Calculated properties

The band of the N-H stretch of hydrogen-bonded NH2 bonded to Si (the lower in wavenumber of 2 such; one mode per cell) at the reacting site before the step N-H* + N-Hf(NH2)3* → (N)2Hf(NH2)2* + NH3 (earlier: HfCl4 binds at N-H and loses Cl as HCl, then NH3 replaces the grafted group's Cl with NH2, releasing HCl (three times)) on β-Si₃N₄(0001) functionalized with NH₂ at 6.0/nm² and NH at 6.0/nm² (in-plane cell area of 1.5 nm²) was studied in GGA-PBEsol (remark: not checked against measurements; rough, from few k-points), where its I_IR per cell (in-plane, x + y) equals 550 km/mol.

An ordered monolayer of the carboxylic acid C7H6O2 (R-COOH → RCOO* + ½ H2, R = phenyl) on Ta-terminated (0001) face of θ-TaN (3.36 molecules per square nanometre, with 1 in the computational cell) was studied in rev-vdW-DF2 (remark: not checked against measurements; the uncoated surface has a lower, rebuilt form; a carboxylate has bent over, and binds through its carbon too), where its ΔE_rxn per molecule (vs uncoated surface + gas, negative if favourable) equals -3.61 eV and its area-normalised energy of reaction between the uncoated substrate and the vapour (negative when exothermic) equals -12.1 eV/nm².

Substitutional vanadium on the Ga site in luzonite Ga₃AlAs₄ (No. 215) (chemically ordered alloy) was studied in DD-RSH-CAM (remark: this method missed its lab check), where its maximum stable charge state, q_max equals 0.00 e and its lower end of the stable charge-state range equals -1 e.

Gd:HfO₂ in the antipolar Pbca phase, 6.25 cation% Gd, with compensating V_O on 1.56% of O sites (Hf₃₀Gd₂O₆₃ SQS supercell, one configuration, matched to the polar phase's (111) plane at 0% biaxial strain, own lowest-energy orientation) was studied in r2SCAN meta-GGA (remark: not checked against measurements), where its shortest pseudocubic lattice parameter equals 5.058 angstrom, its middle pseudocubic lattice parameter equals 5.090 angstrom and its length of the longest pseudocubic cell edge equals 5.243 angstrom.